According to GGA-PBEsol, Pb3Cd2Se5 (lead cadmium selenide) (#166) (-1% uniaxial strain along [11-20]) has an average volume per atom of 25.7 Å³/atom. According to HSE, Li3NpSe4 (lithium neptunium selenide) (#69) has a largest atomic spin magnetic moment of 2.596 μB. According to vdW-DF-C09, Hf6AlGaN (hafnium aluminum gallium nitride) (#156) (on the lattice of Hf6InGaN) has a density of states N(E) averaged over approximately EF ± 0.2 eV of 0.948 states/eV per atom. According to DFT-LDA, the Ag-Rh-Cu-Al compound Ag3Rh3Cu6Al4 (#8) has a density of states N(E) averaged over approximately EF ± 0.4 eV of 0.299 states/eV per atom. According to GAM, Ca10SeSTe8 (C222) has a theoretical band-gap energy of 2.35 eV. At the r²SCAN level, NaCaIrH6 (sodium calcium iridium hydride) (#129) (+1.6% biaxial strain in the (001) plane) shows an effective mass of electrons of 0.54 mₑ. According to r²SCAN, Pb7STe6 (#12) (+1% biaxial strain in the (001) plane, other dimensions held) has a strain energy Es of 2.187 meV atom⁻¹ and a mean in-plane stress σ∥ (positive = tensile) of 1.047 GPa. According to r²SCAN, CdHgZn6Te8 (cadmium mercury zinc telluride) (#8) has a distance from cadmium to the closest atom in its first coordination shell of 2.779 angstrom and a longest Cd bond length in the first coordination shell of 2.818 angstrom. At the HSE level, RuAg2CuO4 (ruthenium silver copper oxide) (#10) (remark: doubtful) shows a magnetic moment per atom of 0.12 μB per atom. At the r²SCAN level, La2MnIr3P4 (lanthanum manganese iridium phosphide) (#115) shows an average volume per atom of 16.8 Å³/atom. At the HSE level, the Hf-Pd-In compound HfPd2In (#123) (+1.5% uniaxial strain along [100]) (remark: without LO-TO splitting) shows a highest-frequency Γ mode without LO–TO splitting of 164 1/cm. At the MACE-MPA-0 (machine-learned potential) level, Ta3CaN (tantalum calcium nitride) (#63) (remark: without LO-TO splitting) shows a highest-frequency Γ mode without LO–TO splitting of 449 1/cm. According to r²SCAN+rVV10, the W-Mo-Ni compound WMo2Ni2 (#107) (-1.6% uniaxial strain along [001]) has a density of states N(E) averaged over approximately EF ± 0.2 eV of 0.306 states/eV per atom. According to BEEF-vdW, Cu2HgSiO4 (#31) (-2.25% uniaxial strain along [010], other dimensions held) has a strain energy Es of 2.154 meV atom⁻¹ and a uniaxial tensile stress (negative in compression) of -2.101 GPa. At the SOGGA11 level, Hf3N4 (hafnium nitride) (#12) shows a formation energy of -1.71 eV atom⁻¹. At the rSCAN level, Ag6SbPS6 (#146) shows an effective mass of electrons of 0.43 mₑ.